Compound & Case & Method & Remark & Result \\
\hline
bare α-Al2O3 (0001) substrate & surface O atom (bonded to 3 Al, and to Ti of the adsorbate; 0.1 Å below the adsorbate-free surface's top heavy atom; one of 3 alike) beside intact adsorbed Ti(OMe)4, adsorbate coverage of 0.73 per nm² & r2SCAN on r2SCAN+rVV10 geometries & - & Bader effective charge of oxygen in the ground state -1.58 e; Bader charge on core-ionised O, counting the hole's positive charge -0.93 e; difference between the highest and lowest initial-state O 1s shifts of like atoms 0.22 eV \\
hydroxylated hexagonal La2O3(0001) (10.0 OH/nm²) & surface O atom (bonded to H and 3 La, and to Al of the adsorbate; 0.1 Å above the adsorbate-free surface's top heavy atom) beside the adsorbed product of the step O-H* + O-AlMeCl* → (O)2AlCl* + CH4 (earlier: AlMe2Cl monomer binds at O-H and loses Me as CH4), adsorbate coverage of 0.83 per nm² & r2SCAN on r2SCAN+rVV10 geometries & one of several forms of this termination; the surface is metastable, as it has a lower form; the product may have lower forms & Bader effective charge of oxygen in the ground state -1.44 e \\
surface-hydroxylated m-HfO2(001) (7.6 OH_br/nm²) & surface O atom (bonded to 2 Hf, and to Mo of the adsorbate; 0.1 Å below the adsorbate-free surface's top heavy atom) beside intact adsorbed MoF6, adsorbate coverage of 0.95 per nm² & r2SCAN on r2SCAN+rVV10 geometries & at best metastable, as a reacted form is lower & Bader effective charge of oxygen in the ground state -1.10 e; Bader charge on core-ionised O, counting the hole's positive charge -0.73 e \\